{"formula": "ScInN2", "sg": "P3m1", "xc": "revPBE", "calculated minimum direct band gap [eV]": 1.466}